1. LiCdScF₆ (lithium cadmium scandium fluoride) (space group P3̄1c), metal: Li: r²SCAN lower limit of the electrochemical stability window vs. Li 2.60 V, gravimetric lithium storage capacity in the initial reduction step 193 mAh/g, oxidation potential vs. Li metal 6.40 V, gravimetric capacity from lithium released in the initial oxidation step 96 mAh/g